Calculated properties

DFT (r2SCAN) predicts that an O atom (bonded to 3 Zn; 3.04 Å from the defect) at interstitial H (charge -1; as a hydroxyl; nearest metals Zn at 2.1 Å, Zn at 2.3 Å, Zn at 2.4 Å, In at 2.5 Å and In at 2.7 Å) in amorphous 2:1:3 indium-gallium-zinc oxide (remark: such values missed their lab check; a learned potential made the glass; the structure isn't a minimum in HSE06; metals trap two of the electrons, and in HSE06 such forms are almost never as stable as charge +1; includes a lasting rearrangement of the glass) has a ¹⁷O C_Q of 4.73 MHz and a quadrupole asymmetry parameter η of 0.48. DFT (r2SCAN) gives Ca on Ga's site in zinc-blende GaAs in F-43m (charge -1) (remark: such values missed their lab check, which had only other elements; one k-point can split like atoms by about 0.3 eV) an average change in gallium 2p binding energy from its perfect-crystal value for 11 atoms 4.1 Å from the defect center (initial-state approximation) of -0.30 eV. DFT (r2SCAN) predicts that diffusion of the interstitial C along the coincidence interface of tetragonal MoSi2(110) with Ru(0001) (7:19 coincidence cell, rotation angle 4.2°, Ru strained by 1.6% and 1.3%) (remark: this method missed its lab check; an idealized interface) has a migration barrier along [-111] of 1.45 eV, an in-plane diffusion barrier normal to [-111] of 1.45 eV, a lowest-direction migration energy relative to bulk of 0.93 eV and a migration barrier in the easiest direction minus the bulk's, plus the segregation energy of -2.58 eV. HSE06 ΔSCF on r2SCAN+rVV10 geometries gives a C atom (in C4H10AlO; bonded to 3 H and C; one of 2 alike) of the adsorbed product of the step O-AlEt2* + H2O2 → O-AlEt(OEt)* + H2O (earlier: AlEt3 monomer binds at O-H and loses Et as C2H6) on hydroxylated α-Al2O3(0001), with 15.3 bridging OH per nm² (coverage 0.73 per nm²) (remark: its lab check passed, but had no case like this; the product may have lower forms) a binding energy Eb of the carbon 1s level with respect to the vacuum level of the surface without adsorbates (calibrated to one measured line) of 288.83 eV. rev-vdW-DF2 predicts that a ZrSe2 monolayer on a polar CuBiP2Se6 monolayer (ZrSe2(√3×√3)/polar layer(1×1), interlayer twist 30°, polar layer strained to commensurability, its Cu-free face at the interface, its dipole away from the interface) (remark: not checked against measurements; sensitive to the choice of valence shells) has an interlayer BE of 19.30 meV Å⁻² and a distance from the top atomic plane of the lower layer to the bottom atomic plane of the upper layer of 3.070 Å. DFT (r2SCAN) predicts that the (La(Hf)–P(Si)) defect complex in zircon-type hafnium silicate (lowest-energy configuration for each charge state) (remark: not checked against measurements) has a relaxation volume for q = +1, EF at the VBM of 15.3 Å3 and a relaxation volume (charge state +1, electron reservoir at the CBM) of 19.2 Å3. hybrid DFT (HSE06) gives the (Au(Si)–Fe(i)) defect complex in silicon (charge 0, spin 3/2, about Cs symmetry, nucleus: Si with 4 Si at 2.34 to 2.35 Å, 4.74 Å from the atom with the most spin, mean of 2 alike) (remark: the isotropic part lacks core polarization) an isotropic hyperfine interaction with the ²⁹Si nucleus of -5.84 MHz and a ²⁹Si anisotropic hyperfine parameter b (with A∥ = a + 2b) of -1.08 MHz. rev-vdW-DF2 gives the band of the O-H stretch of hydrogen-bonded OH bonded to Si (one mode per cell) at the reacting site after the step O-H* + Hf(NEt2)4 → O-Hf(NEt2)3* + HNEt2 on α-cristobalite SiO2(101) with 4.9 single silanols per nm² (1.6 nm² cell) (remark: not checked against measurements; the product may have lower forms) an out-of-plane IR intensity per cell of 630 km/mol. RPBE//r2SCAN+rVV10 gives the reaction NH2(g) + H* → NH3(g) (abstraction by a radical) at a surface N adatom on H-covered GaN(0001)-2×2 with N adatoms (1.05 nm² cell) (remark: r2SCAN+rVV10 missed its lab check on barriers; the products lie above the transition state; the saddle covers only part of the step; the saddle may be that of another motion; the surface has already gained unpaired spins) an overall kinetic barrier for reaction and desorption (largest cumulative climb between any state and a later one) of 1.08 eV. rev-vdW-DF2//r2SCAN+rVV10 gives the reaction In(CH3)3(g) → In(CH3)2* + CH3* (dissociative adsorption; In(CH3)2 goes to the P atom and CH3 to the Ga atom) at the two atoms of one dimer (bare Ga and bare P) on bare GaP(001)(2×4) mixed-dimer surface (in-plane supercell area 2.36 nm²) (remark: not checked against measurements) a reactant adsorption energy (negative if bound) of -0.79 eV. r2SCAN+rVV10 gives the Hf/o-Hf0.5Zr0.5O2/Hf stack in short circuit ((001)-oriented Pca2_1 film, (0001)-oriented metal) (8 cation planes thick, ordered alloy, hcp Hf strained to fit the film, abrupt single-domain model, polarization counted from cubic fluorite, polarized from bottom to top, with one O moved from the film's outermost layer into the electrode at the bottom interface, one per 79 Å², neutral cell, planes counted from the interface that the polarization points away from) (remark: not checked against measurements; the electrode is strained by up to 5.1%) a cation–anion polar displacement along the film normal in cation plane 2 of 0.30 Å, a cation–anion polar displacement along the film normal in cation plane 3 of 0.31 Å, a cation–anion polar displacement along the film normal in cation plane 4 of 0.31 Å, a cation–anion polar displacement along the film normal in cation plane 5 of 0.31 Å, a cation–anion polar displacement along the film normal in cation plane 6 of 0.32 Å and a cation–anion polar displacement along the film normal in cation plane 7 of 0.32 Å. DFT (r2SCAN) gives oxygen interstitial defect in amorphous In-Ga-Zn oxide of metal composition In:Ga:Zn = 1:1:4 (site stable as a peroxide at charge 0, O coordinated by Zn (2.00 Å) and In (2.20 Å), its partner O by Zn (1.97 Å) and Zn (1.99 Å), with EF at the CBM and the chemical potential taken from ½O2) (remark: a learned potential made the glass; not checked against measurements, and a related check on crystals missed; one site in one model) a charged-state formation energy (q = 0) of 0.52 eV. DFT (r2SCAN) predicts that an O atom (neighbours Ga at 1.81 Å (which has 4 O), In at 2.15 Å (6 O), In at 2.17 Å (4 O); 2.85 Å from the defect) at an O vacancy holding one H (charge -1; as H on metal; the missing O was bonded to 2 In, 1 Ga and 1 Zn; nearest metals Ga at 2.1 Å, In at 2.1 Å, Zn at 2.5 Å, In at 2.5 Å and In at 3.6 Å) in amorphous 3:2:1 indium-gallium-zinc oxide (remark: not checked against measurements; a learned potential made the glass; metals trap two of the electrons, and in HSE06 such forms are almost never as stable as charge +1; includes a lasting rearrangement of the glass; without the cell's charged background, about 0.2 eV higher per unit of positive charge; with the core hole its sign may differ) has an O 1s BE shift (initial state only) vs. mean O BE of the defect-free film of -0.61 eV and a change in the atom's initial-state O 1s binding energy on introducing the defect of -0.75 eV. optB86b-vdW on r2SCAN geometries gives Ti(i) migration in divanadium nitride in #162 (remark: not checked against measurements; a lower path may be missing) an activation energy for migration in three dimensions of 1.53 eV, a highest saddle-point energy along the Ti diffusion path relative to bulk Ti of 5.97 eV and an activation energy for migration as a true interstitial, with no stop on a host atom's site of 1.04 eV. HISS gives the Cr(Al) defect in rhombohedral lanthanum aluminate in #167 (spin-polarized, total moment 2 μB at charge state +1 and 3 μB at charge state 0) (remark: the carrier changes its orbital on the way; such barriers missed their lab check, and real ones can be far lower) a Marcus barrier height for hole trapping at the defect with charge 0 of 0.06 eV. DFT (LDA) predicts that ZrO2:Si,Sn (3.12 and 3.12 cat%, respectively) in the monoclinic P21/c phase (fully relaxed, single Zr30SiSnO64 SQS) (remark: not checked against measurements) has a short lattice constant of the pseudocubic cell of 5.102 Å, a middle pseudocubic lattice parameter of 5.141 Å and a largest pseudocubic lattice parameter of 5.280 Å.